DFT results

HSE run on zircon-type ScVO4 (I41/amd), Ge substituting for O, 1 in 24 (remark: doubtful: it includes the strain energy of another functional's geometry) finished: substitution energy E_sub = 6.38 eV
r²SCAN run on Ge2N2O (Cm), Ta_{Ge}, 1 in 12 finished: substitution energy E_sub = -0.75 eV
GFN1-xTB (tight binding) run on SnGe15 (Cm), neutral Li interstitial, 48-atom cell finished: calculated energy gap between occupied and unoccupied states = 0.000 eV
GGA-PBEsol run on Ba3V2O3S4 (P63), Nb_{V} (3-fold site), 1 in 4 finished: density of states N(E) averaged over approximately E_F ± 0.4 eV = 0.262 states/eV per atom, DOS spin polarization near E_F = 71.05 %, net spin magnetic moment per cell = 3.501 Bohr magnetons, max. atomic spin moment m_s = 1.510 Bohr magnetons
HSE run on ordered Sn0.2Ge0.8S0.8Te0.2 (R3m), (11-20) slab, 5.8 Å film finished: calculated band gap = 0.88 eV
HSE run on Ta2RuN3 (P-62m), (10-10) surface, 4.4 Å film (remark: doubtful: it includes the strain energy of another functional's geometry) finished: γ_surf = 3.47 J m-2
HSE run on Ba3Ga2Ge2 (barium gallium germanide) (Immm), (010) slab, 5.0 Å film finished: work function = 2.22 eV
PET-OMat-S+D3(BJ) (machine-learned potential) run on TeAsCl (P63mc), free-standing 2D crystal, 5 layers finished: energy of cleavage = 0.47 J m-2
GGA-PBEsol run on Nb-W compound NbW2 (P-3m1) finished: density of states N(E) averaged over approximately E_F ± 0.2 eV = 0.432 states/eV per atom
MEAM (force field) run on Ag-Cu compound Ag5Cu4 (P31m), (10-10) slab, 8.3 Å film finished: γ_surf = 0.92 J m-2
HSE run on Mg-Ti-Au-Ag compound MgTiAuAg (F-43m), (110) slab, 11.4 Å film finished: work function = 4.07 eV
r²SCAN+SOC run on Pt-Au compound Pt3Au (Pm-3m) (remark: doubtful: it includes the strain energy of another functional's geometry) finished: ΔE_mix vs. Fm-3m Pt and Fm-3m Au = 52.80 meV atom⁻¹